At the r²SCAN level, Ba3Sc2F12 (P4/mbm) shows a bulk modulus of 67 GPa.

At the r²SCAN level, Sc4HfN5 (C2/m) shows a bulk modulus of 226 GPa.

At the r²SCAN level, Sc3TaN4 (Cmmm) shows a bulk modulus of 248 GPa.

At the r²SCAN level, BaSc2Bi2O (P4/mmm) shows a bulk modulus of 56 GPa.

At the r²SCAN level, Ti6AuGa (Pm-3) shows a bulk modulus of 131 GPa.

According to r²SCAN, ZrCuGa (P63/mmc) has a bulk modulus of 132 GPa.

At the DFT-LDA level, Mg2Ag5Al (Pbam) shows a bulk modulus of 106 GPa.

At the r²SCAN+rVV10 level, ScAsTe3 (P2_1/m) shows a bulk modulus of 30 GPa.

According to GGA-PBEsol, SrPd2Pt3 (P6/mmm) has a bulk modulus of 166 GPa.

At the r²SCAN level, SrTiTeO6 (P312) shows a bulk modulus of 103 GPa.

At the r²SCAN level, Ti3Si4 (Cmcm) shows a bulk modulus of 142 GPa.

At the r²SCAN+rVV10 level, ordered Mg0.25Cd0.5Zn0.25Se (I-4) shows a bulk modulus of 56 GPa.

At the r²SCAN+rVV10 level, FeSn3Ge8Te12 (P1) shows a bulk modulus of 32 GPa.

According to r²SCAN, Mo3MnB4 (Pm) has a bulk modulus of 274 GPa.

At the r²SCAN level, LiNi3Ga (Pnma) shows a bulk modulus of 139 GPa.

At the r²SCAN level, WAl (Fd-3m) shows a bulk modulus of 217 GPa.